DFT results

ZrO2(-111) (monoclinic, hydroxylated, bridging OH at 4.5 nm⁻²), surface Zr atom (bonded to 6 O, and to N of the adsorbate; 1.5 Å below the adsorbate-free surface's top heavy atom) beside intact adsorbed SiMe2(NMe2)2, coverage = 0.75/nm2 by PBEsol ΔSCF on r2SCAN+rVV10 geometries (remark: its lab check passed, but had no case like this; a bond of the surface opens; less sure for a transition metal in a compound) => core-level Zr 3d5/2 binding-energy shift (relative to the substrate's own line) -0.14 eV
silicon (100) surface in the 2×1 reconstruction with one hydrogen atom bonded to each dimer atom, Zr atom (bonded to 4 Cl and H) of intact adsorbed ZrCl4, coverage = 0.85/nm2 by HSE06 ΔSCF on r2SCAN+rVV10 geometries (remark: not checked against measurements; less sure, as electrons probably drifted into a level that the hole pulls down; less sure for a transition metal in a compound) => core-level Zr 3d5/2 binding-energy shift (relative to Zr bonded to 4 Cl in gaseous ZrCl4) -1.87 eV
(101)-oriented α-cristobalite SiO2 with a single-silanol surface concentration of 4.9 × 10¹⁴ cm⁻², Zr atom (in Cl2H2NZr; bonded to N and 2 Cl, and to 2 O of the surface) of the adsorbed product of the step O-ZrCl3* + NH3 → O-ZrCl2(NH2)* + HCl (earlier: ZrCl4 binds at O-H and loses Cl as HCl), coverage = 0.61/nm2 by HSE06 ΔSCF on r2SCAN+rVV10 geometries (remark: not checked against measurements; the product may have lower forms; less sure for a transition metal in a compound) => core-level Zr 3d5/2 binding-energy shift (relative to Zr bonded to 4 Cl in gaseous ZrCl4) -1.13 eV